{"formula": "gas-phase protolysis MnCp2 + HBr → MnCpBr + CpH", "xc": "ωB97X-D3(BJ)", "remark": "a ground state's spin is unsure", "reaction entropy at 298 K and 1 bar [J/(mol K)]": 15.4, "zero-point contribution to the reaction enthalpy [kJ/mol]": 13.6}
{"formula": "gas-phase abstraction SiH(N(CH3)2)3 + NH2 → Si(N(CH3)2)3 + NH3", "xc": "ωB97X-D3(BJ)", "reaction entropy at 298 K and 1 bar [J/(mol K)]": 18.1, "zero-point contribution to the reaction enthalpy [kJ/mol]": 14.5}
{"formula": "gas-phase reaction of RhH(PF3)3 with H2O giving the oxidative-addition product RhH2(OH)(PF3)3", "xc": "ωB97X-D3(BJ)", "remark": "a species has a lower, rearranged form", "reaction entropy at 298 K and 1 bar [J/(mol K)]": -160.4, "zero-point contribution to the reaction enthalpy [kJ/mol]": 5.5}
{"formula": "gas-phase oxidative addition Ru(PhEt) + H2S → RuH(PhEt)(SH)", "case": "PhEt: ethylbenzene", "xc": "ωB97X-D3(BJ) (ωB97X-V for some structures)", "reaction entropy at 298 K and 1 bar [J/(mol K)]": -167.7, "zero-point contribution to the reaction enthalpy [kJ/mol]": 13.5}
{"formula": "the gas-phase silylation TaF5 + Si2H6 → Ta(SiH3)F4 + SiH3F", "xc": "ωB97X-D3(BJ)", "reaction entropy at 298 K and 1 bar [J/(mol K)]": 15.6}
{"formula": "gas-phase oxidative addition Ru(PhEt) + HBr → RuH(PhEt)Br", "case": "PhEt: ethylbenzene", "xc": "ωB97X-D3(BJ) (ωB97X-V for some structures)", "reaction entropy at 298 K and 1 bar [J/(mol K)]": -159.3, "zero-point contribution to the reaction enthalpy [kJ/mol]": 14.1}
{"formula": "gas-phase abstraction Mo((CH3)3CN)2(N(CH3)2)2 + CH3 → Mo(CH3C(CH2)(CH3)N)((CH3)3CN)(N(CH3)2)2 + CH4", "xc": "ωB97X-D3(BJ)", "remark": "a species has a lower, rearranged form", "reaction entropy at 298 K and 1 bar [J/(mol K)]": 4.9, "zero-point contribution to the reaction enthalpy [kJ/mol]": 1.4}
{"formula": "gas-phase ligand exchange between TiH2Br2 and BH3 to form TiH3Br and BH2Br", "xc": "ωB97X-D3(BJ)", "reaction entropy at 298 K and 1 bar [J/(mol K)]": 10.5, "zero-point contribution to the reaction enthalpy [kJ/mol]": -3.0}